Computed values

formula, symmetry, method, C33 [GPa], C44 [GPa], polycrystalline Poisson's ratio ν (Hill average), vL (polycrystal) [km s⁻¹], vt (polycrystal) [km s⁻¹], ΘD (elastic) [K]
tetragonal ScCrC2, P4/nmm, GGA-PBEsol, 490.6, 62.08, 0.328, 8.021, 4.058, 624.6
tetragonal Mo5W4Al, P4/mmm, r²SCAN, 386.1, 94.86, 0.308, 5.589, 2.946, 391.9